Calculated properties

Compound, Functional, Longest Ru–Cl bond in the adsorbed species [Å]
Ru(C2H5)Cl3 adsorbed on Ru(0001), rev-vdW-DF2, 2.75